First-principles data

compound, system, method, remark, lower bound on log10(r_uptake on Mo(110) / r_uptake on Si3N4) at 150 °C, lower bound on log10(r_uptake on Mo(110) / r_uptake on Si3N4) at 250 °C, lower bound on log10(r_uptake on Mo(110) / r_uptake on Si3N4) at 350 °C, "orders of magnitude by which uptake on Mo(110) is faster than on Si3N4 at 150 °C, upper limit", "orders of magnitude by which uptake on Mo(110) is faster than on Si3N4 at 250 °C, upper limit", "orders of magnitude by which uptake on Mo(110) is faster than on Si3N4 at 350 °C, upper limit"
"bare Mo(110) vs. amorphous Si3N4 (4.3 nm⁻² NH2, 4.3 nm⁻² NH)", "initial uptake of bis(cyclopentadienyl)dihydridomolybdenum after the inhibitor acetylacetone (enol) (100 Pa; a full layer wherever it stays), precursor at 10 Pa", transition-state theory on optB88-vdW//r²SCAN+rVV10 (no better than guessing on published processes), "r2SCAN+rVV10 missed its lab check on sticking probabilities; first steps on ideal surfaces, not a film's selectivity; one patch of a glass that a learned potential made; the limits are for a further step that takes 1 s or no time; the slab has a lower form; this approach missed its lab check on selectivity; uptake on Mo(110) may be too high", 30.5, 24.7, 20.8, 32.6, 26.4, 22.2